crystal; symmetry; theory; result
Hf2TeSeS8; P-1, no. 2; SevenNet-l3i5+D3(BJ) (machine-learned potential); "shear modulus (Hill average) 22.21 GPa; Young's modulus (Hill average) 57.00 GPa; highest zone-centre vibration of the computed cell 330.7 cm⁻¹; Poisson's ratio (Hill average) 0.283"
CsCuCdSe2; Cmme, no. 67; DFT (r2SCAN); hole mass (harmonic mean over directions) 1.227 m_e